First-principles data

1. Au4 Cs5 I2 Rb1 (#12): DFT-PBEsol electron effective mass m* 0.47 m_e
2. C2 Cs2 Mg1 O6 (#166): DFT-r2SCAN (remark: doubtful: it relaxed to a cell whose proportions differ from the given one's by over 8%) electron effective mass m* 0.89 m_e
3. barium aluminum niobate (Ba<sub>2</sub>AlNbO<sub>6</sub>) (#225): HSEsol (remark: doubtful) electron effective mass m* 0.91 m_e
4. As1 Li2 P1 Sr2 (#187): DFT-HSE06 electron effective mass m* 0.42 m_e
5. Al4 Cl4 S1 Se3 (#1): vdW-DF-cx (remark: doubtful) electron effective mass m* 0.46 m_e
6. BaSbO3 (C2/m): DFT-PBEsol (remark: doubtful) electron effective mass m* 0.28 m_e
7. Be1 K1 Sb1 (#194): r2SCAN+SOC electron effective mass m* 0.48 m_e
8. Be2 Cd2 Se1 Te3 (#156): DFT-r2SCAN electron effective mass m* 0.18 m_e